First-principles data

hexagonal VMoSe2Te2 in P-6m2 by r²SCAN+rVV10 (remark: doubtful: it includes the strain energy of another functional's geometry) → E_f -0.5 eV/atom
orthorhombic Mo8N5 in Cmmm by PBE → E_f -0.3 eV/atom
orthorhombic PtPdGeSi in Pmc21 by LAK (remark: doubtful: it includes the strain energy of another functional's geometry) → E_f -0.4 eV/atom
orthorhombic LaGeNO2 in Pmma by MS2 (remark: doubtful: it includes the strain energy of another functional's geometry) → E_f -2.0 eV/atom
Al2Sn in I4/mmm by PBE → E_f 0.2 eV/atom
rhombohedral Al2SeS in R3m by SCAN (remark: doubtful: it includes the strain energy of another functional's geometry) → E_f -0.9 eV/atom
orthorhombic Ta2Ag in Cmmm by PET-MAD-S 1.6 (machine-learned potential) → E_f 0.3 eV/atom
hexagonal Cu4In in P-6m2 by PBEsol → E_f 0.2 eV/atom